Computed values

r2SCAN meta-GGA run on Zr4P3Te (P6_3/mmc) finished: mass per unit volume = 6.08 g/cm3, energy above the lowest-energy combination of other phases = 37 meV per atom, cohesive energy (E_coh) = 5.83 eV atom⁻¹, DOS at the Fermi level = 0.34 per eV per atom
DFT (PBE) run on ordered CaMg0.5Cd0.5 (Fm-3m) finished: mass per unit volume = 3.04 g/cm3, energy above the lowest-energy combination of other phases = 14 meV per atom, cohesive energy (E_coh) = 1.73 eV atom⁻¹, DOS at the Fermi level = 0.78 per eV per atom
r2SCAN meta-GGA run on Sc2Dy3S6 (C2/m) finished: energy width ΔE of the transparent range above the lowest plasmon resonance = 0.00 eV, photon-energy span of the hyperbolic band = 0.00 eV, CIELAB chroma = 33, perceptual lightness L* = 43, CIE a* = 32, colour coordinate b* = 11
r2SCAN+D4, averaged at 300 K run on W2MoS6 (Cm) finished: avg. m_h* = 0.79 m0
PET-MAD, harmonic (on a structure that the potential relaxed and DFT didn't) run on SnCs2H2Cl4 (C2/m), element: Sn finished: lowest zone-center optical phonon frequency (MLIP, imaginary shown as negative) = 44 1/cm, ω_max(Γ) (MLIP, no LO-TO splitting) = 2027 1/cm, lowest cell-doubling zone-boundary phonon frequency (MLIP, imaginary modes shown as negative) = 19 1/cm, largest imaginary phonon frequency from a machine-learning potential (given as negative, 0 if none) = 0 1/cm, upper limit of the phonon spectrum predicted by an ML potential = 2030 1/cm, MLIP-predicted mean phonon wavenumber = 317 1/cm
r2SCAN+rVV10 run on NdSb2 (Cmce) finished: transport spin polarization (negative if minority spins dominate) = 0.0 %, square root of the Fermi-surface average of v_F² = 7.17 10⁵ m/s, lowest plasma frequency ω_p along any direction = 1.02 eV, resistivity–MFP product = 33.9 10⁻¹⁶ Ω m², ρ × λ (best axis) = 18.0 10⁻¹⁶ Ω m², highest ρλ among the transport axes = 252.7 10⁻¹⁶ Ω m²
DFT (PBEsol) run on SrPd2Ag3 (Cmmm) finished: ρ(300 K) = 7.4 uOhm cm
r2SCAN meta-GGA run on Mg2RuH6 (R-3) finished: mass per unit volume = 3.56 g/cm3, energy above the lowest-energy combination of other phases = -95 meV per atom, cohesive energy (E_coh) = 3.04 eV atom⁻¹
r2SCAN meta-GGA run on LuKSe2 (R-3m) finished: ΔE_f = -1.99 eV atom⁻¹
DFT (PBE) run on SnRhScLi (F-43m) finished: net magnetic moment μ = 0.00 μB/atom
r2SCAN meta-GGA run on Pd2TlSe3 (P-3m1) finished: net magnetic moment μ = 0.00 μB/atom
r2SCAN meta-GGA run on Ca5Na2O5 (I4/mmm), wavelength: 633, thickness: 10 finished: reflectivity difference ΔR between polarisations at λ = 633 nm = 34 points
HSE06 hybrid DFT run on ScAgSe2 (P-3m1) finished: theoretical lowest direct bandgap = 2.13 eV
r2SCAN meta-GGA run on Be2W (Fd-3m) finished: V/N = 10.4 Å³/atom
r2SCAN meta-GGA run on PdSr2Na2 (I4/mmm) finished: mass per unit volume = 3.03 g/cm3, energy above the lowest-energy combination of other phases = 47 meV per atom, cohesive energy (E_coh) = 2.20 eV atom⁻¹, DOS at the Fermi level = 0.44 per eV per atom
r2SCAN+rVV10 run on Bi3O2S2I (I4mm) finished: net magnetic moment μ = 0.00 μB/atom